Q: What does r2SCAN meta-GGA give for a nanosheet of ordered GaSe<sub>0.5</sub>S<sub>0.5</sub> (remark: doubtful)?
A: The average electron effective mass is 0.46 m_e.

Q: What does DFT-LDA give for ZnHfF<sub>6</sub> (space group No. 163)?
A: The average electron effective mass is 0.54 m_e.

Task: estimate the DFT-LDA result for C<sub>32</sub>H<sub>34</sub>N<sub>2</sub>O<sub>2</sub>S<sub>2</sub> (space group No. 2) (pressure: 1.5 GPa) (remark: doubtful).
Answer: average electron effective mass 1.60 m_e

Q: What does rev-vdW-DF2 give for Nb<sub>3</sub>TeI<sub>7</sub> (space group No. 156)?
A: The average electron effective mass is 0.79 m_e.

Task: estimate the r2SCAN meta-GGA result for ordered Ga<sub>0.2</sub>Al<sub>0.8</sub>As (space group No. 119) (ε = +2% along [110], all other strain components zero) (remark: doubtful).
Answer: average electron effective mass 0.21 m_e

Task: estimate the TASK result for COSe (space group No. 160) (remark: doubtful).
Answer: average electron effective mass 2.70 m_e

Task: estimate the MVS result for Pb<sub>5</sub>GeO<sub>8</sub> (space group No. 2).
Answer: average electron effective mass 0.93 m_e

Task: estimate the r²SCAN+rVV10 result for C<sub>26</sub>H<sub>18</sub>Se<sub>2</sub> (space group No. 2) (pressure: 4 GPa) (remark: doubtful).
Answer: average electron effective mass 4.69 m_e

Q: What does TASK give for GaSe<sub>2</sub> (space group No. 1) (+2.4% uniaxial strain parallel to [100])?
A: The average electron effective mass is 0.30 m_e.

Task: estimate the GGA-PBEsol result for LaAlP<sub>2</sub>O<sub>6</sub> (space group No. 166) (pressure: 10 GPa) (remark: doubtful).
Answer: average electron effective mass 1.02 m_e

Task: estimate the vdW-DF-cx result for Ba2Ag2S2Se (space group C2/m) (remark: doubtful).
Answer: average electron effective mass 0.27 m_e

Task: estimate the r²SCAN+D3(BJ) result for triclinic rubrene (C<sub>42</sub>H<sub>28</sub>) (remark: doubtful: the cell isn't fully relaxed).
Answer: average electron effective mass 4.70 m_e

Task: estimate the r2SCAN meta-GGA result for ordered SrZr<sub>0.5</sub>Ti<sub>0.5</sub>O<sub>3</sub> (space group No. 12) (remark: doubtful).
Answer: average electron effective mass 0.76 m_e

Task: estimate the r2SCAN meta-GGA result for BaYBS<sub>4</sub> (space group No. 12).
Answer: average electron effective mass 0.68 m_e

Task: estimate the HSE06 hybrid DFT result for Rb<sub>2</sub>KNF<sub>6</sub> (space group No. 225).
Answer: average electron effective mass 1.76 m_e

Task: estimate the MGGAC result for ordered Rb<sub>0.5</sub>K<sub>0.5</sub>CuC<sub>2</sub> (space group No. 115).
Answer: average electron effective mass 0.45 m_e

Task: estimate the GGA-PBEsol result for brookite TiO<sub>2</sub> (space group No. 61) (ε = +1.5% along [100], all other strain components zero).
Answer: average electron effective mass 1.49 m_e
When unstrained TiO2 (anatase, I41/amd) is measured, the electron mass is 1 m_e (approximate).

Q: What does WC give for MgHgGe2P4 (space group I-4) (+1.2% uniaxial strain along [001])?
A: The average electron effective mass is 0.10 m_e.

Task: estimate the r2SCAN meta-GGA result for Hg2SnSiP4 (space group I-4).
Answer: average electron effective mass 0.07 m_e

Task: estimate the GGA-PBEsol result for YVS<sub>4</sub> (space group No. 88).
Answer: average electron effective mass 1.36 m_e

Q: What does r2SCAN meta-GGA give for Cd<sub>5</sub>ZnS<sub>2</sub>Te<sub>4</sub> (space group No. 8) ((001) biaxial strain, ε = -1.5%)?
A: The average electron effective mass is 0.11 m_e.

Q: What does GGA-PBEsol give for β-TaNO (space group No. 14) (pressure: 15 GPa)?
A: The average electron effective mass is 0.68 m_e.

Task: estimate the LAK result for TlIn<sub>4</sub>I<sub>5</sub> (space group No. 166) (remark: doubtful).
Answer: average electron effective mass 0.30 m_e

Task: estimate the GGA-PBEsol result for YLu<sub>2</sub>TaO<sub>7</sub> (space group No. 63) ((001) biaxial strain, ε = +0.75%).
Answer: average electron effective mass 1.08 m_e